Computed values

| Compound | Symmetry | Functional | Result |
|---|---|---|---|
| orthorhombic LiBi3O4I2 | Amm2, #38 | DFT (r2SCAN) | electrons per atom (filled shells, I 5p) 5.5; band centre from the valence band top (filled shells, I 5p) -1.47 eV |
| tetragonal AgGaGeS4 | I-4, #82 | DFT (r2SCAN) | electrons per atom (filled shells, Ag 4d) 9.8; band centre from the valence band top (filled shells, Ag 4d) -2.61 eV; electrons per atom (filled shells, Ga 4s) 1.0; band centre from the valence band top (filled shells, Ga 4s) -7.84 eV; electrons per atom (filled shells, Ga 4p) 1.7; electrons per atom (filled shells, Ge 4s) 1.2 |
| triclinic HgVBr3 | P-1, #2 | r²SCAN+U+rVV10 | electrons per atom (filled shells, Hg 5d) 10; band centre from the Fermi level (filled shells, Hg 5d) -4.93 eV; electrons per atom (filled shells, V 3d) 3.5; band centre from the Fermi level (filled shells, V 3d) -2.83 eV; electrons per atom (filled shells, Br 4p) 5.4; band centre from the Fermi level (filled shells, Br 4p) -3.51 eV |
| Sc3Fe | Immm | DFT (r2SCAN) | electrons per atom (filled shells, Sc 3d) 1.9; band centre from the Fermi level (filled shells, Sc 3d) -1.26 eV; electrons per atom (filled shells, Fe 3d) 6.9; band centre from the Fermi level (filled shells, Fe 3d) -1.84 eV |
| tetragonal MnNi5Te | P4/mmm, #123 | DFT (r2SCAN) | electrons per atom (filled shells, Mn 3d) 5.6; band centre from the Fermi level (filled shells, Mn 3d) -2.74 eV; electrons per atom (filled shells, Ni 3d) 8.9; band centre from the Fermi level (filled shells, Ni 3d) -2.06 eV; electrons per atom (filled shells, Te 5s) 1.8; band centre from the Fermi level (filled shells, Te 5s) -12.93 eV |
| RbLiGa2Br8 | R-3 | r²SCAN+rVV10 | electrons per atom (filled shells, Rb 4p) 6.0; band centre from the valence band top (filled shells, Rb 4p) -9.20 eV; electrons per atom (filled shells, Ga 4s) 0.9; band centre from the valence band top (filled shells, Ga 4s) -6.91 eV; electrons per atom (filled shells, Ga 4p) 1.6; electrons per atom (filled shells, Br 4p) 5.4 |
| tetragonal CaPd9In2 | P4/mmm, #123 | DFT (r2SCAN) | electrons per atom (filled shells, Pd 4d) 9.4; band centre from the Fermi level (filled shells, Pd 4d) -2.38 eV; electrons per atom (filled shells, In 5s) 1.1; band centre from the Fermi level (filled shells, In 5s) -5.86 eV; electrons per atom (filled shells, In 5p) 1.9; band centre from the Fermi level (filled shells, In 5p) -3.65 eV |
| triclinic C8H12I2N4Se2 | P-1, #2 | r²SCAN+rVV10 | electrons per atom (filled shells, Se 4p) 3.9; band centre from the valence band top (filled shells, Se 4p) -2.68 eV; electrons per atom (filled shells, I 5p) 5.6; band centre from the valence band top (filled shells, I 5p) -0.54 eV |
| cubic Ba4Sb6O19 | I23, #197 | DFT (r2SCAN) | electrons per atom (filled shells, O 2p) 5.1; band centre from the valence band top (filled shells, O 2p) -2.99 eV |
| Ir2SnSi | Pmmn | DFT (r2SCAN) | electrons per atom (filled shells, Ir 5d) 8.2; band centre from the Fermi level (filled shells, Ir 5d) -3.30 eV; electrons per atom (filled shells, Sn 5s) 1.4; band centre from the Fermi level (filled shells, Sn 5s) -7.97 eV; electrons per atom (filled shells, Sn 5p) 2.5; band centre from the Fermi level (filled shells, Sn 5p) -3.98 eV |
| ZrNi6In | P4/mmm | DFT (r2SCAN) | electrons per atom (filled shells, Zr 4d) 3.3; band centre from the Fermi level (filled shells, Zr 4d) -2.96 eV; electrons per atom (filled shells, Ni 3d) 8.9; band centre from the Fermi level (filled shells, Ni 3d) -1.74 eV; electrons per atom (filled shells, In 5s) 1.3; band centre from the Fermi level (filled shells, In 5s) -6.66 eV |
| orthorhombic LiSmEu2O4 | Pnma, #62 | DFT (r2SCAN) | electrons per atom (filled shells, Sm 5d) 1.4; band centre from the Fermi level (filled shells, Sm 5d) -5.41 eV; electrons per atom (filled shells, Eu 5d) 1.0; band centre from the Fermi level (filled shells, Eu 5d) -5.06 eV; electrons per atom (filled shells, Eu 4f) 6.9; band centre from the Fermi level (filled shells, Eu 4f) -0.28 eV |
| Mn3Co5 | Cmmm | DFT (r2SCAN) | electrons per atom (filled shells, Mn 3d) 5.8; band centre from the Fermi level (filled shells, Mn 3d) -1.96 eV; electrons per atom (filled shells, Co 3d) 7.8; band centre from the Fermi level (filled shells, Co 3d) -2.27 eV |
| tetragonal NH4(HF)4F | I4_1/a, #88 | r²SCAN+rVV10 | electrons per atom (filled shells, N 2p) 4.2; band centre from the valence band top (filled shells, N 2p) -4.09 eV; electrons per atom (filled shells, H 1s) 0.3; band centre from the valence band top (filled shells, H 1s) -4.36 eV; electrons per atom (filled shells, F 2p) 5.6; band centre from the valence band top (filled shells, F 2p) -1.10 eV |
| Y4Pt3Si | Pmm2 | DFT (r2SCAN) | electrons per atom (filled shells, Y 4d) 2.0; band centre from the Fermi level (filled shells, Y 4d) -2.57 eV; electrons per atom (filled shells, Pt 5d) 9.0; band centre from the Fermi level (filled shells, Pt 5d) -3.54 eV; electrons per atom (filled shells, Si 3p) 3.2; band centre from the Fermi level (filled shells, Si 3p) -2.38 eV |
| tetragonal ScMnFeC2 | I-4m2, #119 | DFT (r2SCAN) | electrons per atom (filled shells, C 2p) 3.4; band centre from the Fermi level (filled shells, C 2p) -4.89 eV |
| triclinic Ra2Ag3CuSn2S8 | P1, #1 | r²SCAN+rVV10 | electrons per atom (filled shells, Ag 4d) 9.8; band centre from the valence band top (filled shells, Ag 4d) -3.98 eV; electrons per atom (filled shells, Cu 3d) 9.7; band centre from the valence band top (filled shells, Cu 3d) -1.96 eV; electrons per atom (filled shells, Sn 5s) 1.2; band centre from the valence band top (filled shells, Sn 5s) -9.40 eV |
| rhombohedral NiCo2Ti3(PO4)6 | R3, #146 | r²SCAN+U | electrons per atom (filled shells, Ni 3d) 8.2; band centre from the valence band top (filled shells, Ni 3d) -1.63 eV; electrons per atom (filled shells, Co 3d) 7.1; band centre from the valence band top (filled shells, Co 3d) -2.80 eV; electrons per atom (filled shells, Ti 3d) 1.9; band centre from the valence band top (filled shells, Ti 3d) -4.49 eV |
| trigonal ordered Ba0.5Sr0.5AuIn | P-3m1, #164 | DFT (r2SCAN) | electrons per atom (filled shells, Ba 5p) 6.0; band centre from the Fermi level (filled shells, Ba 5p) -13.97 eV; electrons per atom (filled shells, Au 5d) 9.7; band centre from the Fermi level (filled shells, Au 5d) -4.50 eV; electrons per atom (filled shells, In 5s) 1.6; band centre from the Fermi level (filled shells, In 5s) -5.43 eV |
| rhombohedral LuBi(BO3)2 | R-3, #148 | DFT (r2SCAN) | electrons per atom (filled shells, Bi 6p) 1.2; band centre from the valence band top (filled shells, Bi 6p) -4.28 eV; electrons per atom (filled shells, B 2p) 1.0; band centre from the valence band top (filled shells, B 2p) -4.86 eV; electrons per atom (filled shells, O 2p) 4.9; band centre from the valence band top (filled shells, O 2p) -3.25 eV |
| tetragonal ZrCrPt14 | P4/mmm, #123 | DFT (r2SCAN) | electrons per atom (filled shells, Zr 4d) 2.9; band centre from the Fermi level (filled shells, Zr 4d) -3.82 eV; electrons per atom (filled shells, Cr 3d) 4.8; band centre from the Fermi level (filled shells, Cr 3d) -2.14 eV; electrons per atom (filled shells, Pt 5d) 8.9; band centre from the Fermi level (filled shells, Pt 5d) -3.41 eV |
| tetragonal Rh5PdGa4 | P4/mmm, #123 | DFT (r2SCAN) | electrons per atom (filled shells, Rh 4d) 8.4; band centre from the Fermi level (filled shells, Rh 4d) -2.78 eV; electrons per atom (filled shells, Pd 4d) 9.3; band centre from the Fermi level (filled shells, Pd 4d) -2.39 eV; electrons per atom (filled shells, Ga 4s) 1.0; band centre from the Fermi level (filled shells, Ga 4s) -7.98 eV |
| monoclinic La4P2SeCl | P2/m, #10 | r²SCAN+rVV10 | electrons per atom (filled shells, Se 4p) 4.5; band centre from the Fermi level (filled shells, Se 4p) -4.24 eV; electrons per atom (filled shells, Cl 3p) 5.3; band centre from the Fermi level (filled shells, Cl 3p) -6.86 eV |
| tetragonal Pd15AuIn4 | P4/mmm, #123 | DFT (r2SCAN) | electrons per atom (filled shells, In 5p) 1.9; band centre from the Fermi level (filled shells, In 5p) -3.64 eV |
| rhombohedral CoPdGe4 | R-3m, #166 | DFT (r2SCAN) | electrons per atom (filled shells, Co 3d) 8.0; band centre from the Fermi level (filled shells, Co 3d) -1.96 eV; electrons per atom (filled shells, Pd 4d) 9.2; band centre from the Fermi level (filled shells, Pd 4d) -4.08 eV; electrons per atom (filled shells, Ge 4s) 1.5; band centre from the Fermi level (filled shells, Ge 4s) -8.79 eV |
| tetragonal ordered Cs0.5Rb0.5CaAs | P4mm, #99 | r²SCAN+rVV10 | electrons per atom (filled shells, As 4p) 4.9; band centre from the valence band top (filled shells, As 4p) -0.60 eV |
| orthorhombic NaBiGeO4 | Pnma, #62 | DFT (r2SCAN) | electrons per atom (filled shells, Ge 4p) 1.0; band centre from the valence band top (filled shells, Ge 4p) -4.12 eV; electrons per atom (filled shells, O 2p) 5.1; band centre from the valence band top (filled shells, O 2p) -2.63 eV |
| monoclinic Au2P2S6 | C2/m, #12 | r²SCAN+rVV10 | electrons per atom (filled shells, Au 5d) 9.5; band centre from the Fermi level (filled shells, Au 5d) -4.16 eV; electrons per atom (filled shells, P 3p) 3.0; electrons per atom (filled shells, S 3p) 4.4; band centre from the Fermi level (filled shells, S 3p) -3.68 eV |
| monoclinic ordered Ag2Ga2.5Al0.5 | P2/m, #10 | DFT (r2SCAN) | electrons per atom (filled shells, Ag 4d) 9.8; band centre from the Fermi level (filled shells, Ag 4d) -5.29 eV; electrons per atom (filled shells, Ga 4s) 1.3; band centre from the Fermi level (filled shells, Ga 4s) -6.09 eV; electrons per atom (filled shells, Ga 4p) 2.2; band centre from the Fermi level (filled shells, Ga 4p) -3.88 eV |
| orthorhombic K4P21I | Cmcm, #63 | r²SCAN+rVV10 | electrons per atom (filled shells, K 3p) 6.0; band centre from the valence band top (filled shells, K 3p) -13.84 eV; electrons per atom (filled shells, P 3p) 3.4; electrons per atom (filled shells, I 5p) 5.7; band centre from the valence band top (filled shells, I 5p) -1.90 eV |
| orthorhombic Pd2SnBi | Pbcm, #57 | DFT (r2SCAN) | electrons per atom (filled shells, Bi 6s) 1.8; band centre from the Fermi level (filled shells, Bi 6s) -11.04 eV; electrons per atom (filled shells, Bi 6p) 3.1; band centre from the Fermi level (filled shells, Bi 6p) -3.22 eV |
| tetragonal Ho5Os4Ge10 | P4/mbm, #127 | DFT (r2SCAN) | electrons per atom (filled shells, Ge 4p) 2.8; band centre from the Fermi level (filled shells, Ge 4p) -3.33 eV |